Formula	Case	Theory	Remark	Result
C-type Y2O3	Zr-vacancy pair (Zr_Y–V_O), charge +1, on the Y site with 6 O at 2.25 to 2.33 Å, atom: Y with 5 O at 2.23 to 2.29 Å, 2.3 Å from the defect	HSE06 ΔSCF on r2SCAN geometries	such values missed their lab check, which had only other elements	ΔEB(Y 3d) relative to the same site in the perfect lattice 0.02 eV; Y 3d core-level shift with respect to the site-averaged pristine bulk value 0.10 eV
hexagonal La2O3	Hf-Y pair (Hf_La–Y_La), charge +1, on the O site with 4 La at 2.37 to 2.45 Å, atom: Y with 7 O at 2.24 to 2.60 Å, part of the defect	PBEsol ΔSCF on r2SCAN geometries	such values missed their lab check, which had only other elements	Y 3d XPS chemical shift vs. Y on the La site (q = 0) -0.07 eV